We ran TPSS on a thin (001)-oriented layer of ScN (scandium nitride) (thickness of about 9 Å, with substitution of the outermost Sc by Y) and found that its electron affinity is 2.02 eV.